Computed values

Ti₂S₃Te (P3m1, #156), constrained to the Mo₂S₃Te lattice; GGA-PBE; total magnetic moment per atom 0.07 μB/atom
InBAl₂As₄ (Pm, #6), -2.4% uniaxial deformation along [100], cell otherwise fixed; DFT-LDA; theoretical lowest direct band-gap energy E_dir 0.503 eV
B20 NiSi (P213); DFT-LDA; mean density of states in a window of roughly ±0.2 eV centred on EF 0.318 states/eV per atom
L12 Fe3Pd (Pm-3m); SevenNet-l3i5 (machine-learned potential); E_form -0.02 eV per atom